r²SCAN+rVV10 predicts that SnCl2 (space group Fm-3m) has a theoretical density of 3.888 g/cm^3, an average nearest-neighbor distance of 2.974 Å, a lattice parameter a of 6.867 Å and a closest interatomic contact involving tin of 2.974 Å. As measured, SnCl2 (phase not stated) has a density of 3.95 g/cm³ (orthorhombic).
DFT-r2SCAN predicts that Ti5Cu6Al (space group Immm) has an incompressibility of 140 GPa.
LAK gives Ce2AsCl2I (space group P4mm) (ε = +3% along [001], all other strain components zero) a DOS near E_F (about ±0.2 eV) of 2.114 states/eV per atom, an electron spin polarization in an energy window around E_F of 99.04 % and a largest atomic spin magnetic moment of 1.111 Bohr magnetons.
DFT-PBEsol gives VPt (space group Pm-3m) a formation energy per atom of -0.20 eV per atom.
DFT (LDA) gives Ga4AsBi3 (space group P-43m) (remark: without LO-TO splitting) a maximum zone-center phonon frequency (no LO-TO splitting) of 220 cm-1.
HISS gives C10H10Br2N2 (space group P-1) a calculated minimum direct energy gap of 2.531 eV and a direction-averaged hole mass m_h (harmonic mean) of 4.130 m_0.
DFT-HSE06 predicts that GeSi5 (space group P2/c) has a lattice parameter a of 5.476 Å, a b of 5.475 Å, a lattice parameter c of 8.657 Å, a theoretical density of 2.874 g/cm^3, an average nearest-neighbor distance of 2.363 Å and a β angle of the conventional unit cell of 108.4 °.
DFT-PBEsol gives RbHg2GaTe4 (space group I222) (at the lattice parameters of RbHg2InTe4) an incompressibility of 12 GPa.
vdW-DF-C09 gives Ba4Mg4AlGa3 (space group I4mm) (remark: doubtful: it includes the strain energy of another functional's geometry) a formation energy per atom of -0.34 eV per atom.
MACE-MPA-0 (machine-learned potential) predicts that Hf5ZrSe3 (space group R3) has a formation energy per atom of -0.73 eV per atom.
DFT-PBEsol predicts that Fe8Rh3Pt2Ni3 (space group Amm2) (at the lattice parameters of Fe8Co3Pt2Ni3) has a calculated bandgap of 0.00 eV.
DFT (LDA) predicts that Zr3VO (space group Cmcm) (spins ferromagnetic) (remark: doubtful: it includes the strain energy of another functional's geometry) has a formation energy per atom of -1.14 eV per atom.